Q: What does RPBE ΔSCF on r²SCAN+rVV10 geometries give for a surface Ir atom (bonded to 9 Ir, and to Ta of the adsorbate; level with the adsorbate-free surface's top heavy atom) beside intact adsorbed TaCl5 on clean Ir(111) (at a coverage of 0.98/nm²) (remark: its lab check passed, but had no case like this)?
A: The Fermi-referenced Ir 4f7/2 XPS binding energy calibrated to a single measured peak is 60.47 eV and the Ir 4f7/2 binding energy shift relative to the substrate peak is -0.34 eV.